{"compound": "3R-niobium(IV) selenide", "system": "under uniaxial strain of -1.5% in the [11-20] direction", "method": "HSE12s", "density of electronic states g(E) within roughly 0.2 eV on either side of the Fermi level [states/eV per atom]": 0.757, "average electron speed at the Fermi level [10⁵ m/s]": 2.810}
{"compound": "orthorhombic Zn2Ca2Ba", "space_group": "Cmmm, #65", "method": "r2SCAN+SOC", "density of electronic states g(E) within roughly 0.2 eV on either side of the Fermi level [states/eV per atom]": 0.875}
{"compound": "hexagonal titanium(II) sulfide", "space_group": "P63/mmc, #194", "system": "under uniaxial strain of -2.4% in the [1-100] direction", "method": "r2SCAN", "density of electronic states g(E) within roughly 0.2 eV on either side of the Fermi level [states/eV per atom]": 0.532, "average electron speed at the Fermi level [10⁵ m/s]": 2.785, "ΔE vs. the undeformed cell [meV atom⁻¹]": 3.437, "uniaxial stress σ (positive in tension) [GPa]": -3.806}
{"compound": "tetragonal AuIrHf4", "space_group": "P4/mmm, #123", "system": "under uniaxial strain of +3% in the [001] direction", "method": "r2SCAN", "density of electronic states g(E) within roughly 0.2 eV on either side of the Fermi level [states/eV per atom]": 0.472, "uniaxial stress σ (positive in tension) [GPa]": 2.925}
{"compound": "Al4RhNi", "space_group": "I422", "method": "HSE06", "density of electronic states g(E) within roughly 0.2 eV on either side of the Fermi level [states/eV per atom]": 0.345}
{"compound": "tetragonal CuRhMo2", "space_group": "P4/mmm, #123", "method": "HSE06", "density of electronic states g(E) within roughly 0.2 eV on either side of the Fermi level [states/eV per atom]": 0.673, "average electron speed at the Fermi level [10⁵ m/s]": 5.934}
{"compound": "tetragonal In3WTi4", "space_group": "P4/mmm, #123", "method": "LDA", "density of electronic states g(E) within roughly 0.2 eV on either side of the Fermi level [states/eV per atom]": 0.849}
{"compound": "tetragonal NiMo", "space_group": "P4/mmm, #123", "method": "LDA", "density of electronic states g(E) within roughly 0.2 eV on either side of the Fermi level [states/eV per atom]": 1.113, "average electron speed at the Fermi level [10⁵ m/s]": 3.932, "G_H [GPa]": 100.8, "modulus of elasticity (Hill average) [GPa]": 269.9, "single-crystal elastic constant C11 [GPa]": 480.2, "single-crystal elastic constant C12 [GPa]": 131.4}